Computed values

formula  symmetry  method  result
monoclinic Mg2Zn2Se3Te  C2, no. 5  GGA-PBEsol  B_0 52 GPa
trigonal Mg2HgZn3Te6  P3m1, no. 156  r²SCAN  electron effective mass m* 0.10 m0
triclinic ZnCdAs2P2  P1, no. 1  DD-RSH-CAM  computed E_g 1.3 eV
MgP4  P21/c  HISS  computed E_g 1.5 eV
triclinic AgInCl3Br  P1, no. 1  r²SCAN  D_calc 3.575 g/cm^3; average nearest-neighbor distance 2.444 Å; length of lattice vector a 5.728 Å; length of lattice vector b 5.780 Å; cell parameter along the c axis 6.971 Å; mean distance d_avg of the 4 nearest atoms from the In site 2.422 Å
monoclinic Lu4S4TeSe  C2/m, no. 12  r²SCAN  cell volume per atom 27 Å3/atom
tetragonal InGe2Sb  I-42d, no. 122  r²SCAN  lowest zone-center optical phonon frequency (negative if imaginary) 50.37 cm-1
monoclinic Ca4Sn2Te3Se3  C2/m, no. 12  GLLB-SC  computed E_g 2.3 eV